DFT results

* hexagonal Nb4Zn3 (P6/mmm): PET-OMat-S (machine-learned potential) lowest optical phonon at the zone centre (negative if imaginary) 106.9 cm⁻¹
* EuSnSeTe (I-4m2): MACE-MPA-0 (machine-learned potential) lowest optical phonon at the zone centre (negative if imaginary) -65.71 cm⁻¹
* rhombohedral Ba4Zn2Al (R-3m): HSE06 lowest optical phonon at the zone centre (negative if imaginary) 44.07 cm⁻¹
* GaNbCN (P-6m2): PET-MAD-S 1.6 (machine-learned potential) lowest optical phonon at the zone centre (negative if imaginary) 34.61 cm⁻¹